Calculated properties

1. TaNb2C3 (space group Immm): SevenNet-0 (machine-learned potential) formation enthalpy -0.57 eV/atom
2. α-quartz SiO2 (space group P3221): MACE-MPA-0 (machine-learned potential) formation enthalpy -2.97 eV/atom [observed: formation enthalpy = -910.94 kJ/mol (alpha, 298 K)]
3. InGaScAlO6 (space group Cm): LDA formation enthalpy -2.64 eV/atom
4. triclinic Si3GeN4O2 (space group P1): PBE formation enthalpy -1.35 eV/atom
5. monoclinic As2Se3 (arsenic selenide) (space group P2_1/c), ultrathin sheet, 1 layer: PET-OMat-S+D3(BJ) (machine-learned potential) formation enthalpy 0.04 eV/atom
6. trigonal NaLiSe2 (space group P3m1): PBE formation enthalpy -0.83 eV/atom
7. monoclinic Sn2S3Se (space group C2/m): LDA (remark: doubtful: it includes the strain energy of another functional's geometry) formation enthalpy -0.47 eV/atom
8. orthorhombic PtPdSi2 (space group Pmc2_1): PET-OMat-S (machine-learned potential) formation enthalpy -0.60 eV/atom